Calculated properties

compound & symmetry & case & functional & remark & result & experiment \\
\hline
MoTi$_{3}$CrN$_{5}$ & I4mm & on the lattice of CrTi3ZrN5 & DFT (PBEsol) & - & mean nearest-neighbour (NN) spacing 2.081 Å; ⟨d⟩ from the Mo site to its 6 NNs 2.154 Å & - \\
Ta$_{3}$W$_{4}$ & I4mm & - & DFT (PBEsol) & - & calculated band gap 0.00 eV & - \\
4H-SnS$_{2}$ & - & +1.6% biaxial strain in the (0001) plane & PBE+D3(BJ) & - & a 3.727 Å; lattice constant c 11.50 Å; ρ$_{calc}$ 4.390 g/cm³; mean nearest-neighbour (NN) spacing 2.599 Å; shortest S–neighbor distance in the first coordination shell 2.598 Å; longest S–neighbour distance in the first coordination sphere 2.600 Å & unstrained SnS2 (P-3m1): density = 4.5 g/cm³ (288 to 298 K); unstrained SnS2 (berndtite-4H, P63mc): a = 3.65, c = 11.8 Å \\
RePbO$_{3}$ & P6$_{3}$mc & - & DFT (r2SCAN) & - & near-Fermi-level density of states (DOS, window half-width ≈ 0.2 eV) 0.424 states/eV per atom & - \\
AgAl5 & P2/m & - & DFT (PBE) & - & calculated band gap 0.00 eV & - \\
Ba3Sn2O7 & I4/mmm & - & DFT (PBEsol) & - & mean atomic volume 15.3 Å³/atom & - \\
Ni$_{3}$Zr & Pm$\bar{3}$m & - & DFT (PBEsol) & - & bulk elastic modulus 192 GPa & - \\
ordered SnS$_{1.5}$Se$_{0.5}$ & Cm & Cm order with 42% unlike pairs & MACE-MPA-0 (machine-learned potential) & doubtful: it includes the strain energy of another functional's geometry & energy relative to the Cm ordering with 33% unlike pairs -2.087 meV atom⁻¹ & - \\
Nb$_{4}$LiNa$_{3}$O$_{12}$ & C2 & +1.5% biaxial strain in the (001) plane & DFT (r2SCAN) & - & energy difference ΔE with respect to the unstrained lattice 4.841 meV atom⁻¹; average in-plane normal stress (+ tensile, − compressive) 3.742 GPa & - \\
AlLiNa$_{2}$H$_{6}$ & Fm$\bar{3}$m & - & GW (G₀W₀@PBE) & - & calculated direct band gap 5.014 eV & - \\
CaMg14Ta & P-6m2 & - & PET-OMAD-S (machine-learned potential) & - & bulk elastic modulus 39 GPa & - \\
CoIr$_{2}$Ru$_{3}$ & C2/m & +1% biaxial strain in the (100) plane & DFT-LDA & - & net magnetic moment μ 0.00 μB per atom & - \\
VTa$_{3}$O$_{8}$ & P2/m & +1% biaxial strain in the (001) plane & CHGNet 0.3.0 (machine-learned potential) & - & energy difference ΔE with respect to the unstrained lattice 0.885 meV atom⁻¹; average in-plane normal stress (+ tensile, − compressive) 0.998 GPa & - \\
RbClF$_{2}$ & R$\bar{3}$m & - & PBEsol+D3 & - & formation energy per atom -1.83 eV/atom & - \\
BiScNa$_{2}$Sb & P4/nmm & - & DFT (PBEsol) & - & calculated band gap 0.00 eV & - \\
CuAu-ordered InGaSb2 & P-4m2 & -1% biaxial strain in the (001) plane & PBE+D3(BJ) & - & lowest ω$_{opt}$(Γ) (< 0 if imaginary) 37.19 1/cm & - \\